DFT results

[ωB97X-D3(BJ)] activated complex through which Si(CH3)4 and GeH4 exchange ligands in the gas phase to form SiH(CH3)3 and GeH3CH3, on the S = 0 spin surface: length of the Si-C bond being cleaved = 2.37 Å, Mayer bond order (MBO) of the Si–C bond being broken = 0.45, length of the Ge-H bond being cleaved = 1.68 Å, Mayer bond order (MBO) of the Ge–H bond being broken = 0.43, r(Si–H) for the bond being formed = 1.63 Å, Mayer bond order of the forming Si-H bond = 0.45
[B3LYP-D4/C-PCM] first transition state in the aqueous cleavage of the Si-C bond of SiF3-C6H5 (a cluster model of a low-k film, as made or after a plasma) by HF, 3 further explicit waters, etchant at 1 mol/L, associative path; at this point: Si-F forms and H transfer: interatomic distance r(Si-C) for the bond to the departing group = 1.835 Å, magnitude of the unstable-mode frequency = 200 1/cm, bond-forming Si–F distance = 2.352 Å, angle between the forming bond and the leaving-group bond = 83 °
[ωB97X-D3(BJ)] Nb(CH3)3Cl2 + Si2H6 → Nb(SiH3)(CH3)2Cl2 + SiH3CH3 silylation transition state in the gas phase, on the S = 0 spin surface: r(Si–C) for the bond being formed = 2.25 Å, Mayer bond order of the forming Si-C bond = 0.49
[ωB97X-D3(BJ)] transition state for the gas-phase protolysis reaction Si(CH3)4 + PH3 → CH3Si(CH3)2PH2 + CH4, on the S = 0 spin surface: length of the Si-C bond being cleaved = 2.21 Å, Mayer bond order (MBO) of the Si–C bond being broken = 0.52, length of the H-P bond being cleaved = 1.96 Å, Mayer bond order (MBO) of the H–P bond being broken = 0.33, r(Si–P) for the bond being formed = 2.73 Å, Mayer bond order of the forming Si-P bond = 0.44
[ωB97X-D3(BJ)] the transition state of the gas-phase ligand exchange GaH2(C2H5) + SiH4 → GaH3 + SiH3CH2CH3, singlet path: r(Si–C) for the bond being formed = 2.28 Å, Mayer bond order of the forming Si-C bond = 0.53
[B3LYP-D4/C-PCM] first transition state in the aqueous cleavage of the Si-C bond of Si(OH)2F-CH3 (a cluster model of a low-k organosilicate) by HF with H3O⁺, 3 further explicit waters, etchant at 1 mol/L, its parts already together, associative path; at this point: Si-F forms and H transfer: interatomic distance r(Si-C) for the bond to the departing group = 1.850 Å, magnitude of the unstable-mode frequency = 152 1/cm, bond-forming Si–F distance = 2.208 Å, angle between the forming bond and the leaving-group bond = 84 °
[B3LYP-D4/C-PCM] second transition state in the aqueous cleavage of the Si-C bond of Si(OH)3-CH3 (a low-k organosilicate cluster model) by HF, no further explicit waters, etchant at 1 mol/L, associative path; at this point: Si-C breaks and H transfer: interatomic distance r(Si-C) for the bond to the departing group = 2.173 Å, magnitude of the unstable-mode frequency = 1524 1/cm
[B3LYP-D4/C-PCM] second transition state in the aqueous cleavage of the Si-C bond of SiF3-CH2NH2 (a cluster model of a low-k film, as made or after a plasma) by OH⁻, 3 further explicit waters, etchant at 1 mol/L, associative path; at this point: Si-O forms and H transfer: interatomic distance r(Si-C) for the bond to the departing group = 1.924 Å, magnitude of the unstable-mode frequency = 94 1/cm, bond-forming Si–O distance = 2.496 Å, angle between the forming bond and the leaving-group bond = 80 °